First-principles data

| formula | system | theory | remark | result |
|---|---|---|---|---|
| pristine C54 TiSi2(001) | Al atom (bonded to O and 2 C, and to Si and 2 Ti of the surface) of intact adsorbed AlMe2(OiPr), coverage 0.64 × 10¹⁴ cm⁻² | RPBE ΔSCF on r2SCAN+rVV10 geometries | not checked against measurements; the thin slab distorts; the surface is metastable, as it has a lower form; a bond of the surface opens | core-level Al 2p3/2 binding-energy shift (relative to Al bonded to O and 2 C in gaseous AlMe2(OiPr), after adding the adsorbate-free surface's work function) -2.00 eV |
| Si(100)-(2×1), with one OH and one H on each dimer, and every OH on the same side of the row | Al atom (bonded to 3 Cl, and to O of the surface) of intact adsorbed AlCl3, coverage 0.85 per nm² | PBEsol ΔSCF on r2SCAN+rVV10 geometries | not checked against measurements | Al 2p3/2 chemical shift referenced to the aluminum atom bonded to 3 Cl in the free AlCl3 molecule -3.01 eV |
| α-Al2O3 (0001) (hydroxylated, bridging OH: 15.3 nm⁻²) | Al atom (in C2H6Al; bonded to 2 C, and to 2 O of the surface) of the adsorbed product of the step O-SiMe3* + AlMe3 → O-AlMe2* + SiMe4 (earlier: SiMe3(NMe2) binds at O-H and loses NMe2 as HNMe2), coverage 0.73 × 10¹⁴ cm⁻² | PBEsol ΔSCF on r2SCAN+rVV10 geometries | not checked against measurements; the product may have lower forms | ΔBE(Al 2p3/2) vs. Al bonded to 3 C in AlMe3(g) -2.19 eV |
| pristine AlN(10-10) | surface Al atom (bonded to 3 N, and to O of the adsorbate; level with the adsorbate-free surface's top heavy atom) beside intact adsorbed MoO2Cl2, coverage 1.08 × 10¹⁴ cm⁻² | HSE06 ΔSCF on r2SCAN+rVV10 geometries | its lab check passed, but had no case like this; partly dissociated, with a bond stretched by over 18%; at best metastable, as a reacted form is lower | Al 2p3/2 binding energy shift relative to the substrate peak 0.35 eV |
| gaseous tris(tert-butyl)aluminium (Al(tBu)3) | Al atom (bonded to 3 C), isolated molecule | r2SCAN ΔSCF on r2SCAN+rVV10 geometries | its lab check passed, but lacked some of these elements | Al 2p3/2 chemical shift referenced to the aluminum atom bonded to 3 Cl in the free AlCl3 molecule -3.98 eV; initial-state component of the Al 2p3/2 binding energy shift with respect to Al coordinated by 3 Cl atoms in gaseous AlCl3 -3.35 eV; final-state effect on the Al 2p3/2 core-electron binding energy shift from Al bonded to 3 Cl in gaseous AlCl3 -0.63 eV |
| pristine NiAl(110) | surface Al atom (bonded to 6 Ni and 4 Al, and to Br of the adsorbate; level with the adsorbate-free surface's top heavy atom) beside reacted HBr (split into Br (on Al and Ni) and H (on Ni)), coverage 1.08 × 10¹⁴ cm⁻² | r2SCAN ΔSCF on r2SCAN+rVV10 geometries | its lab check passed, but had no case like this; other products may be lower | Al 2p3/2 binding energy shift relative to the substrate peak 0.40 eV; initial-state contribution to the Al 2p3/2 core-level shift relative to the substrate peak 0.56 eV; final-state contribution to the Al 2p3/2 core-level shift relative to the substrate peak -0.16 eV |
| bare, unpassivated NiSi(010) (space group No. 62, Pnma setting, b shortest) | Al atom (in C4H10Al; bonded to 2 C, and to 2 Ni of the surface) of reacted AlEt3 (split into C4H10Al (on Ni) and C2H5 (on Si)), coverage 0.89 × 10¹⁴ cm⁻² | PBEsol ΔSCF on r2SCAN+rVV10 geometries | not checked against measurements; the thin slab distorts; the surface is metastable, as it has a lower form; other products may be lower | core-level Al 2p3/2 binding-energy shift (relative to Al bonded to 3 C in gaseous AlEt3, after adding the adsorbate-free surface's work function) -1.34 eV |
| non-crystalline SiO2 carrying 4.1 OH per nm² of surface | Al atom (bonded to 4 O of the surface) of the adsorbed product of the step O-H* + (O)2AlCl* → (O)3Al* + HCl (earlier: AlCl3 monomer binds at O-H and loses Cl as HCl, then the grafted group loses Cl as HCl to another O-H), coverage 0.69 × 10¹⁴ cm⁻² | r2SCAN ΔSCF on r2SCAN+rVV10 geometries | not checked against measurements; one small patch, and a learned potential made the glass; the surface is metastable, as it has a lower form; the product may have lower forms | Al 2p3/2 chemical shift referenced to the aluminum atom bonded to 3 Cl in the free AlCl3 molecule -1.45 eV; initial-state component of the Al 2p3/2 binding energy shift with respect to Al coordinated by 3 Cl atoms in gaseous AlCl3 -1.08 eV; final-state effect on the Al 2p3/2 core-electron binding energy shift from Al bonded to 3 Cl in gaseous AlCl3 -0.37 eV |
| non-crystalline InGaZnO4 carrying 6.9 OH per nm² of surface | Al atom (in C2H6Al; bonded to 2 C, and to 2 O of the surface) of the adsorbed product of the step O-H* + AlMe3 → O-AlMe2* + CH4, coverage 0.86 × 10¹⁴ cm⁻² | r2SCAN ΔSCF on r2SCAN+rVV10 geometries | not checked against measurements; one small patch, and a learned potential made the glass; the surface is metastable, as it has a lower form; the product may have lower forms | ΔBE(Al 2p3/2) vs. Al bonded to 3 C in AlMe3(g) -1.84 eV; initial-state part of the Al 2p3/2 shift (relative to Al bonded to 3 C in gaseous AlMe3) -0.73 eV; final-state (screening) part of the Al 2p3/2 shift (relative to Al bonded to 3 C in gaseous AlMe3) -1.11 eV |
| pristine TiN(100) | Al atom (bonded to 3 Cl, and to N of the surface) of intact adsorbed AlCl3, coverage 0.86 × 10¹⁴ cm⁻² | RPBE ΔSCF on r2SCAN+rVV10 geometries | not checked against measurements | shift in Al 2p3/2 core ionisation energy (binding energy plus adsorbate-free surface work function) relative to aluminum attached to 3 Cl in AlCl3 gas -4.53 eV |
| adsorbate-free Mo(110) | Al atom (bonded to 4 Mo of the surface) of the adsorbed product of the step AlMe* → Al* + Me* (earlier: AlMe3 monomer dissociates at its bond to Me, then the fragment gives Me to the face), coverage 0.89 × 10¹⁴ cm⁻² | r2SCAN ΔSCF on r2SCAN+rVV10 geometries | not checked against measurements; the product may have lower forms | core-level Al 2p3/2 binding-energy shift (relative to Al bonded to 3 C in gaseous AlMe3, after adding the adsorbate-free surface's work function) -3.00 eV; initial-state part of the Al 2p3/2 shift (relative to Al bonded to 3 C in gaseous AlMe3, after adding the adsorbate-free surface's work function) 1.17 eV; final-state (screening) part of the Al 2p3/2 shift (relative to Al bonded to 3 C in gaseous AlMe3, after adding the adsorbate-free surface's work function) -4.17 eV |
| (2×2)-O_hcp/Ru(0001) at θ_O = 0.25 | Al atom (in C3H9AlN; bonded to N, and to O and 2 Ru of the surface) of reacted AlH3(NMe3) (split into C3H11AlN (on O and Ru) and H (on Ru)), coverage 0.99 × 10¹⁴ cm⁻² | r2SCAN ΔSCF on r2SCAN+rVV10 geometries | not checked against measurements; other products may be lower | core-level Al 2p3/2 binding-energy shift (relative to Al bonded to 3 H and N in gaseous AlH3(NMe3), after adding the adsorbate-free surface's work function) -0.32 eV; initial-state part of the Al 2p3/2 shift (relative to Al bonded to 3 H and N in gaseous AlH3(NMe3), after adding the adsorbate-free surface's work function) 2.38 eV; final-state (screening) part of the Al 2p3/2 shift (relative to Al bonded to 3 H and N in gaseous AlH3(NMe3), after adding the adsorbate-free surface's work function) -2.70 eV |
| gaseous trihydrido(trimethylamine)aluminium (AlH3(NMe3)) | Al atom (bonded to 3 H and N), isolated molecule | PBEsol ΔSCF on r2SCAN+rVV10 geometries | its lab check passed, but lacked some of these elements | Al 2p3/2 chemical shift referenced to the aluminum atom bonded to 3 Cl in the free AlCl3 molecule -3.98 eV |
| bare RuAl(110) | surface Al atom (bonded to 6 Ru and 4 Al, and to C of the adsorbate; level with the adsorbate-free surface's top heavy atom) beside reacted ZnMe2 (split into CH3Zn (on Ru) and CH3 (on Al and Ru)), coverage 1.00 per nm² | r2SCAN ΔSCF on r2SCAN+rVV10 geometries | its lab check passed, but had no case like this; other products may be lower | Al 2p3/2 binding energy shift relative to the substrate peak 0.69 eV; initial-state contribution to the Al 2p3/2 core-level shift relative to the substrate peak 0.76 eV; final-state contribution to the Al 2p3/2 core-level shift relative to the substrate peak -0.07 eV |